DFT results

r2SCAN meta-GGA gives Fe2Eu2Ge2C in C2/m a nearest neighbours (Fe–C) of 1.80 Å, a nearest neighbours (Fe–Ge) of 2.40 Å and a nearest neighbours (Eu–C) of 2.71 Å.
r2SCAN+rVV10 gives NaLuPo2 in R-3m a nearest neighbours (Lu–Po) of 3.11 Å and a nearest neighbours (Na–Po) of 3.27 Å.
r2SCAN meta-GGA gives AlGaMgS4 in Imma a nearest neighbours (Ga–S) of 2.27 Å, a nearest neighbours (Al–S) of 2.40 Å and a nearest neighbours (Mg–S) of 2.50 Å.
r2SCAN meta-GGA predicts that MoMn3Ga2C2 in P3m1 has a nearest neighbours (Mn–C) of 1.98 Å, a nearest neighbours (Mo–C) of 2.11 Å and a nearest neighbours (Mn–Ga) of 2.65 Å.